crystal  method  remark  result
cubic Ag2O(100)/orthorhombic SiS2(110) interface  r2SCAN+rVV10 with HSE06 band edges  -  band offset VBM(Ag2O) − VBM(SiS2) 2.11 eV; band offset CBM(Ag2O) − CBM(SiS2) -0.73 eV
P21/c Bi2O3(10-1) on Cmc21 SrBi2Ta2O9(100)  r2SCAN+rVV10 with HSE06 band edges  -  band offset VBM(Bi2O3) − VBM(SrBi2Ta2O9) 1.24 eV
tetragonal AgGaSe2(101)/tetragonal AgInS2(101) interface  r2SCAN+rVV10  not checked against measurements  band offset VBM(AgGaSe2) − VBM(AgInS2) 0.25 eV; band offset CBM(AgGaSe2) − CBM(AgInS2) 0.28 eV
chalcopyrite ZnSnSb2(100)/zinc-blende AlSb(100) interface, coincidence cell 2  r2SCAN+rVV10  not checked against measurements  band offset VBM(ZnSnSb2) − VBM(AlSb) 0.50 eV; band offset CBM(ZnSnSb2) − CBM(AlSb) -0.70 eV
P-4m2 AlInP2(100) [zincblende (110)] on R3m BaTiO3(11-20)  r2SCAN+rVV10 with HSE06 band edges  -  band offset VBM(AlInP2) − VBM(BaTiO3) 3.44 eV; band offset CBM(AlInP2) − CBM(BaTiO3) 1.96 eV
orthorhombic Ca3SiO(100)/cubic Ca3SnO(110) interface  r2SCAN+rVV10 with HSE06 band edges  -  band offset VBM(Ca3SiO) − VBM(Ca3SnO) -0.47 eV; band offset CBM(Ca3SiO) − CBM(Ca3SnO) -0.16 eV
orthorhombic Sr2PdO3(001)/cubic BP(110) interface  r2SCAN+rVV10 with HSE06 band edges  -  band offset VBM(Sr2PdO3) − VBM(BP) 0.32 eV; band offset CBM(Sr2PdO3) − CBM(BP) 0.40 eV
tetragonal SrO2(001)/tetragonal Zr3GeO8(001) interface  r2SCAN+rVV10 with HSE06 band edges  -  band offset VBM(SrO2) − VBM(Zr3GeO8) 1.72 eV; band offset CBM(SrO2) − CBM(Zr3GeO8) 0.70 eV
tetragonal Ba3SiO5(110)/α-B6O(01-12) interface  r2SCAN+rVV10 with HSE06 band edges  -  band offset VBM(Ba3SiO5) − VBM(B6O) -1.57 eV; band offset CBM(Ba3SiO5) − CBM(B6O) 0.56 eV
monoclinic AlGa3N4(010) [wurtzite (11-20)]/monoclinic YTaO4(001) interface  r2SCAN+rVV10 with HSE06 band edges  -  band offset VBM(AlGa3N4) − VBM(YTaO4) 1.36 eV; band offset CBM(AlGa3N4) − CBM(YTaO4) -0.54 eV
orthorhombic BaTiO3(100)/tetragonal Ca4As2O(001) interface  r2SCAN+rVV10 with HSE06 band edges  -  band offset VBM(BaTiO3) − VBM(Ca4As2O) -3.35 eV; band offset CBM(BaTiO3) − CBM(Ca4As2O) -1.69 eV
rhombohedral NaScO2(0001)/cubic Cu3VS4(110) interface  r2SCAN+rVV10 with HSE06 band edges  -  band offset VBM(NaScO2) − VBM(Cu3VS4) -1.46 eV; band offset CBM(NaScO2) − CBM(Cu3VS4) 2.33 eV